Calculated properties

1. Li3YS3 (R-3, rhombohedral): hybrid DFT (HSE06) calculated least direct gap 4.31 eV, calculated band gap with spin-orbit coupling 3.95 eV
2. KCu2S3 (P21/c): HSEsol calculated least direct gap 1.97 eV, density 3.22 g/cm³, energy above competing phases 50 meV/atom
3. Y2SiCl2 (R-3m): HSE06+D3 calculated least direct gap 0.81 eV, calculated band gap with spin-orbit coupling 0.26 eV, density 3.65 g/cm³, energy above competing phases 18 meV/atom
4. Sr2CrSbO6 (I4/m): r2SCAN+U calculated least direct gap 2.23 eV
5. Li2TcF6 (P42/mnm, tetragonal): hybrid DFT (HSE06) calculated least direct gap 4.36 eV, calculated band gap with spin-orbit coupling 4.31 eV
6. Lu3SbO7 (Cmcm, orthorhombic): hybrid DFT (HSE06) calculated least direct gap 4.96 eV
7. zinc cyanamide (I-42d, tetragonal): hybrid DFT (HSE06) calculated least direct gap 5.24 eV, density 3.26 g/cm³, energy above competing phases -85 meV/atom
8. Ba4Ta2O9 (P63/m): hybrid DFT (HSE06) calculated least direct gap 5.64 eV
9. Ca2H3Br (P-3m1, trigonal): hybrid DFT (HSE06) calculated least direct gap 2.84 eV, calculated band gap with spin-orbit coupling 2.54 eV
10. Zn3BeS4 (R3m, rhombohedral): hybrid DFT (HSE06) calculated least direct gap 3.83 eV
11. niobium(V) oxybromide (P-421m, tetragonal): hybrid DFT (HSE06) calculated least direct gap 2.97 eV
12. NbIBr3 (Immm, orthorhombic): hybrid DFT (HSE06) calculated least direct gap 1.71 eV, calculated band gap with spin-orbit coupling 1.59 eV
13. SrCaO2 (I41/amd): hybrid DFT (HSE06) calculated least direct gap 5.02 eV
14. Ag2BeGeS4 (I-4, tetragonal): hybrid DFT (HSE06) calculated least direct gap 2.66 eV, calculated band gap with spin-orbit coupling 2.65 eV
15. beta-diindium triselenide (R-3m, rhombohedral): hybrid DFT (HSE06) calculated least direct gap 0.88 eV; vs experiment: smallest direct gap = 1.16 eV (β, in the basal plane, 300 K, E perpendicular to c, absorption)
16. Cu2BeGeSe4 (I-42m, tetragonal): hybrid DFT (HSE06) calculated least direct gap 0.78 eV, calculated band gap with spin-orbit coupling 0.63 eV